DFT results

When a free-standing brookite TiO₂ nanosheet with (001) faces and 2 cation layers (indexed with a = 9.2 Å, b = 5.4 Å, c = 5.1 Å, no adsorbates) is calculated with r2SCAN on r2SCAN+rVV10 geometries (remark: not checked against measurements; these methods wrongly put other TiO2 phases below rutile), the ΔE_bulk of the parent crystal vs. rutile (P42/mnm) is -28.7 meV per cation.